Computed values

Crystal; Case; Theory; Remark; Impurity segregation energy with respect to a substitutional lattice site in bulk MoSi₂ (negative if bound) [eV]
C11b MoSi₂ with S substituted on Si sites at the (114)[11̄0] symmetric tilt grain boundary; one Si atom replaced by solute per 0.81 nm² of GB, 0.2 Å from the boundary plane; r²SCAN; not checked against measurements; -1.00